First-principles data

Within HISS, the Si_2O≡Si• dangling bond with added NH2, near the HfO2/Si(001) interface (0.6 Å into the Si from interface 2, the lower (001) face of Si against HfO2) (remark: one site in one model; the site was built around H, so may be tight; a lower structure may be missing; the passivant also bonds to other atoms; its depth differs with its charge; not checked against measurements) is found to have a passivation reaction energy (negative if exothermic) exchanging atoms with N2 molecules and H2 molecules at a Fermi level at mid-gap of Si of -2.96 eV and a passivation energy with NH3, releasing 1/2 H2 (negative if exothermic, Fermi level at Si midgap) of -1.74 eV.
an O vacancy with added NH near the interface of amorphous ZrO2 on amorphous Al2O3 (0.1 Å into the amorphous Al2O3 from interface 1) was studied in DFT-r2SCAN (remark: one site in one model; includes a wider rearrangement of the stack; a lower structure may be missing; not checked against measurements), where its energy of the passivating reaction with atom exchange against N2 and H2 molecules (negative when exothermic), Fermi level mid-gap in amorphous ZrO2 equals -0.92 eV and its E_pass for NH3 passivation with H2 evolution, negative if exothermic, EF = midgap of amorphous ZrO2 equals 0.07 eV.
a regular Si-Si bond with added NH near the interface of Si4O5N2 on Si(001) (0.1 Å into the amorphous Si4O5N2 from interface 2) was studied in DFT-HSE06 (remark: one site in one model; a lower state of another sort isn't counted; a lower structure may be missing; the passivant doesn't stay bonded at the defect; the defect moves or rebonds away from this site; not checked against measurements), where its passivation reaction energy (negative if exothermic) exchanging atoms with N2 molecules and H2 molecules at a Fermi level at mid-gap of Si equals -1.23 eV and its passivation energy E_pass (NH3 in, H2 out, negative = exothermic) at midgap Fermi level of Si equals -0.12 eV.
Within DFT-HSE06, an O vacancy with added NH near the interface of HfO2/SiO2 on Si(001) (0.1 Å into the amorphous SiO2 from interface 1, the upper (001) face of Si against SiO2) (remark: one site in one model; not checked against measurements) is found to have a passivation reaction energy (negative if exothermic) exchanging atoms with N2 molecules and H2 molecules at a Fermi level at mid-gap of Si of -1.76 eV and a passivation energy E_pass (NH3 in, H2 out, negative = exothermic) at midgap Fermi level of Si of -0.65 eV.